First-principles data

* Al2 Cd1 Se4 (I-42m, tetragonal): r2SCAN+rVV10 energy above competing phases 20 meV/atom
* Al5 B11 Be4 O28 (P1, triclinic): r2SCAN energy above competing phases 42 meV/atom
* Re1 Ru3 Si2 (P4/mmm, tetragonal): r2SCAN energy above competing phases 32 meV/atom, states at Fermi level 0.35 per eV per atom
* As1 Cs1 O3 (R-3, rhombohedral): vdW-DF3-opt2 energy above competing phases 130 meV/atom